With SevenNet-0 (machine-learned potential), we obtain for NbO (niobium monoxide) (Pm-3m) (under biaxial strain of +1% in the (110) plane) an energy relative to the unstrained structure of 1.889 meV/atom and an average in-plane stress (tensile positive) of 2.344 GPa.